Calculations on a Zn₀.₃₁₂₅Cd₀.₆₈₇₅S₀.₆₂₅Te₀.₃₇₅/GaSb heterostructure on GaSb(110) with HSE06 + SOC (remark: the hole barrier from the first layer into the second missed its lab check) yield a hole barrier from the first layer into the second of -1.183 eV and a computed first layer's gap of 1.320 eV.
With HSE06 + SOC, we obtain for Ba₂LaSnS₅ [Cmc2₁] a undoped Seebeck coefficient (a, 300 K) of 1 μV/K, a undoped Seebeck coefficient (a, 600 K) of 3 μV/K and a undoped Seebeck coefficient (a, 900 K) of 4 μV/K.
Calculations on CaAuZnAl₂ [I4mm] with r2SCAN yield a field gradient Vzz (Au) of -7.55 ×10²¹ V/m² and a field gradient's asymmetry (Au) of 0.00.
With r2SCAN, we obtain for the 197Au Mössbauer resonance in AuScO₂ [R3̄m] a quadrupole splitting (Au) of -2.97 mm/s, a field gradient Vzz (Au) of -28.0 ×10²¹ V/m² and a field gradient's asymmetry (Au) of 0.00.
Calculations on K₃ScSb₂ [Ibam] with r²SCAN+rVV10 shifted to the HSE06 gap yield a direct absorption at 589 nm of 6.4 per μm.
Calculations on Li₂PtGa [F4̄3m] with r2SCAN yield a lowest plasmon of 12.68 eV.
With r2SCAN, we obtain for La₂IrSn₄ [Amm2] a field gradient Vzz (Ir) of -4.32 ×10²¹ V/m², a field gradient's asymmetry (Ir) of 0.52, a quadrupole coupling size (Ir) of 85.2 MHz and a highest NQR line (Ir) of 44.5 MHz.
Calculations on Pmc2₁ AlInN₂ (100) [wurtzite (11-20)] deposited on P6₃mc PbI₂ (0001) [4H polytype] with r²SCAN+rVV10 with HSE06 band edges (remark: this method missed its lab check) yield a valence offset (film less substrate) of -0.06 eV and a conduction offset (film less substrate) of 0.41 eV.